| compound | space group | system | functional | Einstein frequency along the stiffest axis (all other atoms fixed) [cm-1] | ν̃_E (intermediate-stiffness axis, all other atoms fixed) [cm-1] | lowest principal Einstein frequency of the atom with the rest of the lattice held fixed [cm-1] |
|---|---|---|---|---|---|---|
| HfO2 | Pca21 | N on O's site next to interstitial H, charge -2, at a 4-fold site of O, C1 symmetry, atom: the defect's H, with 3 Hf and 5 O as neighbours | DFT (r2SCAN) | 1539 | 1280 | 1059 |